tetragonal FeCo2CSn (No. 123), +1.5% (001) biaxial strain by WC => net magnetic moment μ 0.37 μB/atom
monoclinic HfTi7Si7Ge (No. 6) by PBEsol => volume per atom 15.0 Å3/atom
rhombohedral Nb3Mo3CuAl (No. 146) by MACE-MPA-0 (machine-learned potential) => softest optical mode frequency at q = 0 (negative if unstable) 106.8 1/cm
silicon by GFN1-xTB (tight binding) (remark: without LO-TO splitting) => highest optical phonon frequency at Γ 440 1/cm; vs observed: highest zone-centre phonon = 520 cm⁻¹ (Raman scattering)
monoclinic Mo4As3P (No. 5), -1% (100) biaxial strain by LDA => longest Mo–neighbour distance in the first coordination sphere 2.544 Å, strain along the (100) plane normal 0.583 %
orthorhombic Ta2GaAl (No. 47) by PBEsol => volume per atom 16.3 Å3/atom
cubic BaHg (No. 221), -1% (001) biaxial strain by PET-OMat-S (machine-learned potential) => volume per atom 37.2 Å3/atom
tetragonal Cd3BN3 (No. 123) by PBEsol (remark: doubtful) => formation energy per atom 0.17 eV/atom
tetragonal In3P2Sb (No. 119), at 3 GPa by PBEsol => softest optical mode frequency at q = 0 (negative if unstable) 34.33 1/cm
orthorhombic Pt2Pd2GeSn (No. 47) by SCAN => formation energy per atom -0.49 eV/atom
zinc-blende ZnS, +1% (111) biaxial strain, out-of-plane dimension fixed by PBE => theoretical lowest direct bandgap 2.113 eV; vs observed: unstrained ZnS (sphalerite, F-43m): band gap = 3.6 eV
tetragonal potassium hexafluorotantalate (No. 132), lattice fixed to that of KBiF6 by PBEsol => mean nearest-neighbor separation 2.013 Å, mean distance between the tantalum site and the 6 closest atoms 1.916 Å